First-principles data

Calculations on CaTiSiO5 (space group C2/c) with HSE06 yield a theoretical E_g (direct) of 4.84 eV, a ρ of 3.54 g cm⁻³ and an energy relative to the most stable decomposition products of -15 meV atom⁻¹. Experimentally, CaTiSiO5 (C2/c) has a density of 3.53 g/cm³ (titanite, calculated from X-ray cell).
Calculations on the (01-13) face of trigonal CaAl4Ti5N10 (space group P3m1) with r2SCAN yield a surface energy per unit area of 1.91 J/m².
Calculations on hexagonal Sc3HfN4 (space group P63/mmc) with r2SCAN yield a ρ of 6.72 g cm⁻³, an energy relative to the most stable decomposition products of 69 meV atom⁻¹, a cohesive energy per atom of 6.81 eV/atom and a total DOS at the Fermi energy of 0.15 per eV per atom.
With r2SCAN+rVV10, we obtain for the (110) face of tetragonal YTh2Sn2S3 (space group I4/mmm) a surface energy per unit area of 1.03 J/m².
Calculations on the (111) surface of Cu3GeS4 (space group P-43m) with r2SCAN+rVV10 yield a surface energy per unit area of 0.74 J/m².
Calculations on the (10-1) face of monoclinic CaO2 (calcium dioxide) (space group C2/c) with r2SCAN yield an E_vac − E_VBM of 5.01 eV.
Calculations on orthorhombic Sr2Sn (space group Pnma) (temperature: 600, bands: hse06, carriers: electrons, doping: 19) with phonons at Γ and the response to a field (r2SCAN) yield a zero-frequency dielectric constant ε(0) given to AMSET of 23.7 and an effective polar optical phonon energy of 15 meV.
Calculations on the (0001) face of trigonal KTaO2F (space group P3121) with r2SCAN (remark: perhaps lowered by a distortion) yield a surface energy per unit area of 0.77 J/m².
Calculations on cubic Cu2Ag6Zn3Si2 (space group P-43m) with r2SCAN, quasi-harmonic to first order yield a mean linear thermal expansion coefficient at 300 K from r2SCAN of 21.6 ppm/K, a r2SCAN Grüneisen parameter γ at 300 K of 2.64 and an isochoric temperature derivative of pressure at 300 K from r2SCAN of 6.91 MPa/K.
Calculations on trigonal Ca2Mg2AlON3 (space group P3m1) (temperature: 300, grain: 20) with Boltzmann equation in PET-MAD, on a structure that the potential relaxed and DFT didn't yield a κ_l,avg (grain size 20 nm, 300 K, MLIP-BTE) of 4.94 W m⁻¹ K⁻¹.
Calculations on trigonal MgZnAsBr (space group P-3m1) (temperature: 900, bands: hse06, carriers: electrons, doping: 19) with AMSET without the carriers' screening of phonons (r2SCAN's bands fitted to HSE06's, with spin-orbit coupling) yield an AMSET thermopower at n = 10¹⁹ cm⁻³ and T = 900 K of -485 μV K⁻¹, an n-type PF_max at 900 K calculated with AMSET of 18.5 μW/(cm K²), an AMSET power factor at 900 K and optimal electron doping along the most favourable axis of 27.5 μW/(cm K²), an AMSET n-type PF_best/PF_worst at 900 K and the optimal doping for the best axis of 59.4 and a peak n-type ZT at 900 K with an assumed lattice thermal conductivity of 1.04.
Calculations on trigonal ScIr3Te2 (space group P-3m1) with r2SCAN+D4 yield a formation energy per atom of -0.09 eV/atom.
With r2SCAN, we obtain for the (120) face of orthorhombic cobalt ditelluride a surface energy per unit area of 0.44 J/m².
Calculations on 3C-germanium carbide with r2SCAN+rVV10 yield an atomic volume of 11.8 A^3/atom.
Calculations on monoclinic CsRbAl6Ge2Sb4 (space group C2/c) with HSE06 yield a theoretical E_g (direct) of 0.46 eV, a theoretical band gap with SOC of 0.37 eV, a ρ of 4.16 g cm⁻³ and an energy relative to the most stable decomposition products of 83 meV atom⁻¹.
With r2SCAN with the coupling to phonons, we obtain for cubic LiBe (space group Fd-3m) (spin-orbit: if heavy) a r2SCAN electronic specific heat coefficient γ, including any spin-orbit correction of 2.25 mJ/(mol K²).